{"formula": "Ga₈PAs₆Sb", "sg": "Pmm2, orthorhombic", "case": "neutral P on the Ga site (P_{Ga}) (next to 3 As and 1 P), 32-atom cell, μ_i = μ_i(pure element)", "xc": "PET-OMAD-S (machine-learned potential)", "formation enthalpy [eV]": 2.1}
{"formula": "LuAP", "sg": "R3c, rhombohedral", "xc": "GGA-PBE", "remark": "doubtful: it includes the strain energy of another functional's geometry", "ΔH_f [eV/atom]": -3.2}